compound; space group; system; method; remark; computed band gap [eV]; measured
ZrSi5N8; #6; -0.8% isotropic strain within the (100) plane; GFN1-xTB (tight binding); -; 1.6; -
TaW3S2Se6; #6; +1.5% [001] uniaxial strain; LDA; -; 0.0; -
LaLuGeI2; -; two-dimensional structure, biaxially strained in plane by -1.2%; PBE; -; 0.2; -
HfPtS4; #10; -2.4% isotropic strain within the (100) plane; rev-vdW-DF2; -; 0.6; -
Co3Pt2Ni3; #6; +1.5% [010] uniaxial strain; PBEsol; -; 0.0; -
K4Li2AsP; #38; -3% isotropic strain within the (001) plane; HSE06@PBE; -; 1.5; -
BaTiS3; Amm2; -; TPSS; -; 0.2; BaTiS3 (hexagonal, P63cm): band gap 0.3 eV (approximate value)
NaAs; #19; under 3 GPa pressure; PBEsol; doubtful: the cell may not be fully relaxed; 0.6; -
YLuO3; P3m1; P3m1 order with 17% unlike pairs; HSEsol; -; 5.5; -
ordered Mg0.5Zn0.5O; #156; +1.6% uniaxial deformation along [0001], cell otherwise fixed; PBE+D3; -; 1.7; Mg0.5Zn0.5O (alloy): band gap 4.5 eV (film, metastable solid solution)
ZrCu3O4; #10; under 1.5 GPa pressure; HSE06; -; 1.8; -
cadmium indium telluride; #5; -; HSE06@PBE; -; 1.5; CdIn2Te4 (I-4): band gap 1.15 eV (293 K, indirect, unpolarized, optical absorption)